Computed values

Mo5 Ta1 in C2/m, monoclinic was studied in r²SCAN, where its Im ε$_{inter}$ at ħω = 0.5 eV equals 39, its Im ε$_{inter}$ at ħω = 0.75 eV equals 26, its Im ε$_{inter}$ at ħω = 1 eV equals 28, its Im ε$_{inter}$ at ħω = 1.25 eV equals 31, its Im ε$_{inter}$ at ħω = 1.5 eV equals 31 and its Im ε$_{inter}$ at ħω = 2 eV equals 28.

Y6Mg5Al in Cmmm was studied in r²SCAN, where its hyperbolic bandwidth equals 0.00 eV and its average imaginary part of the interband relative permittivity (800–2500 nm) equals 21.